tetragonal Cd₂SnSiP₄ (I4̄), in the unit cell of Hg₂SnSiP₄ | HSE06 hybrid DFT | computed E_gap 2.0 eV
monoclinic scandium tantalate (C2/c), (001) biaxial strain, ε = -2.4% | r2SCAN meta-GGA | min. optical phonon freq. at Γ (imag. as negative) 126.1 cm^-1
PdO2F (C2221), on the lattice of NiO2F | PET-OMat-S (machine-learned potential) (remark: without LO-TO splitting) | ω_max(Γ) 973 cm^-1
tetragonal AuAlS₂ (gold aluminum sulfide) (I4/mcm) | r2SCAN meta-GGA (remark: without LO-TO splitting) | ω_max(Γ) 494 cm^-1
monoclinic Ni₂Ga₂Si (nickel gallium silicide) (C2/m) | HSE06 hybrid DFT | computed E_gap 0.0 eV
MgCd2Zn2Se5 (I-4m2), on the lattice of MgHg2Zn2Se5 | PET-MAD-S 1.6 (machine-learned potential) | min. optical phonon freq. at Γ (imag. as negative) 36.42 cm^-1
monoclinic Ti₃GeTe₈ (P2) | DFT (PBEsol) | cell volume per atom 27 A^3/atom
trigonal W₂MoGeC₄ (P3m1) | DFT (PBEsol) | formation energy from the elements 0.5 eV per atom
cubic CuSn₂ intermetallic (Fm3̄m) | SevenNet-0 (machine-learned potential) | min. optical phonon freq. at Γ (imag. as negative) 80.87 cm^-1
LaBiO4 (C2/c) | DFT (PBEsol) (remark: doubtful) | mean electronic dielectric constant ε∞ 5.796 | direction-averaged n(0) 2.407
Cd3Zn2S4Se (R3m), -1% uniaxial strain along [11-20] | MACE-MPA-0 (machine-learned potential) | cell volume per atom 24 A^3/atom
monoclinic Ag₂CdSiSe₃Te (Cm), (100) biaxial strain, ε = +1.5% | DFT (PBEsol) | min. optical phonon freq. at Γ (imag. as negative) 26.66 cm^-1
orthorhombic TaCuAl intermetallic (Imma) | vdW-DF3-opt2 | computed E_gap 0.0 eV
Mn2VAl3 (P4/mmm) | HSE06 hybrid DFT (remark: doubtful) | elastic stiffness coefficient c44 95.41 GPa | Poisson's ratio (Hill) 0.178 | longitudinal wave speed cL in a polycrystal 6.771 km s⁻¹ | transverse acoustic velocity vT in polycrystalline form 4.237 km s⁻¹ | Debye temperature (elastic) 566.0 K
tetragonal Sr₂ScBiO₆ (strontium scandium bismuth oxide) (I4/m) | r2SCAN meta-GGA | min. optical phonon freq. at Γ (imag. as negative) -84.18 cm^-1 | mean electronic dielectric constant ε∞ 4.373 | direction-averaged n(0) 2.091 | refractive index difference ne − no 0.025
Y3LuGa3B (Cm) | DFT (PBEsol) (remark: doubtful: the cell and its end members may not have kept one structure) | ΔH_mix relative to Y₃LuB₄ (Cm) and Y₃LuGa₄ (Cm) 130.8 meV atom⁻¹
Li2NaInCl6 (R3), -2.4% biaxial strain in the (10-10) plane | DFT (PBEsol) (remark: without LO-TO splitting) | ω_max(Γ) 301 cm^-1
YSc3Ga2N6 (P2/m) | r2SCAN meta-GGA | conduction-band effective mass 0.26 m₀
hexagonal ScTlSe₂ (scandium thallium selenide) (P6₃/mmc) | PET-OMAD-S (machine-learned potential) | elastic stiffness coefficient c44 25.63 GPa | Poisson's ratio (Hill) 0.275 | longitudinal wave speed cL in a polycrystal 3.432 km s⁻¹ | transverse acoustic velocity vT in polycrystalline form 1.912 km s⁻¹ | Debye temperature (elastic) 217.2 K
orthorhombic NbW₂TiC₄ (niobium tungsten titanium carbide) (Cmm2) | r2SCAN+SOC | formation energy from the elements -0.2 eV per atom
hexagonal CsLuO₂ (cesium lutetium oxide) (P6₃/mmc) | RS-DDH | computed minimum vertical band gap 5.031 eV
orthorhombic GaAlP₂ (gallium aluminum phosphide) (Pmm2) | r2SCAN-L | cell volume per atom 20 A^3/atom
orthorhombic In₂Al₂PSb₃ (Pmm2) | DFT (PBEsol) | formation energy from the elements -0.1 eV per atom
monoclinic Sc₃Se₂O₂ (C2/m) | N12 | density of electronic states g(E) within roughly 0.2 eV on either side of the Fermi level 0.299 states/eV per atom
hexagonal SnHgSeTe (P6₃mc) | RS-DDH | computed E_gap 0.7 eV
La2AsTe (R-3m) | DFT (PBEsol) | density of electronic states g(E) within roughly 0.2 eV on either side of the Fermi level 0.440 states/eV per atom | ⟨vF⟩ 5.431 10⁵ m/s | isotropic shear modulus μ (Hill approximation) 35.54 GPa | Young's modulus (Voigt–Reuss–Hill average) 90.43 GPa | elastic stiffness coefficient c11 112.0 GPa | elastic stiffness coefficient c12 33.71 GPa
monoclinic Sn₃Se₂I₂ (C2/m) | r2SCAN meta-GGA | harmonic mean of the directional hole effective masses 0.251 m₀
KRb4CuO2Se (P4/mmm) | r2SCAN meta-GGA | formation energy from the elements -1.2 eV per atom
Rb4ZnAs2 (R-3m) | rSCAN | computed minimum vertical band gap 1.004 eV
trigonal Hg₂Zn₂S₃Te (P3m1) | DFT (PBEsol) | elastic stiffness coefficient c44 14.21 GPa | Poisson's ratio (Hill) 0.363 | longitudinal wave speed cL in a polycrystal 3.525 km s⁻¹ | transverse acoustic velocity vT in polycrystalline form 1.633 km s⁻¹ | Debye temperature (elastic) 189.4 K
monoclinic Te₃SeO₈ (C2) | r2SCAN meta-GGA | conduction-band effective mass 1.09 m₀
tetragonal SrCaHf₂N₄ (strontium calcium hafnium nitride) (P4mm), +1.6% equibiaxial strain in (001), other strain components zero | DFT (PBEsol) (remark: without LO-TO splitting) | ω_max(Γ) 732 cm^-1